[RPBE] intermetallic Dy3Cu6Sn5 [Immm] (remark: +1.11 eV and +1.37 eV on other faces): relative adsorption energy E_ad(H) − E_ad(OH) at the RPBE level = 0.95 eV
[RPBE] thulium copper germanide TmCu4Ge2 [P4_2/mnm] (remark: +1.06 eV on another face): relative adsorption energy E_ad(H) − E_ad(OH) at the RPBE level = 0.77 eV
[RPBE] Co3Be5 [Im-3m] (remark: +0.57 eV on another face): relative adsorption energy E_ad(H) − E_ad(OH) at the RPBE level = 0.26 eV
[RPBE] palladium sulfide Pd4S [P-42_1c] (remark: −0.59 eV on another face): relative adsorption energy E_ad(H) − E_ad(OH) at the RPBE level = -0.94 eV
[RPBE] Zr2Zn [I4/mmm]: relative adsorption energy E_ad(H) − E_ad(OH) at the RPBE level = 1.14 eV